DFT results

When C3GaGe3N (Pm, #6) is calculated with DFT (r2SCAN), the formation energy is 0.17 eV per atom.